First-principles data

[r²SCAN+rVV10] RbK2TaTe4 [I-42m]: effective mass of holes in the a–b plane = 0.89 m_e, m_h* (∥ c) = 0.85 m_e